PBEsol predicts that a foreign Mo atom on the (110) crystal face of W [Im-3m, cubic] (Mo embedded in the topmost layer at the base of the step, replacing one W, Mo–Mo spacing 8.2 Å along the step, steps running along [1-11] between 11.6 Å terraces on non-reconstructed vicinal (5 4 -1)) (remark: converged only to about 0.04 eV) has a work function change relative to the clean surface of 0.00 eV.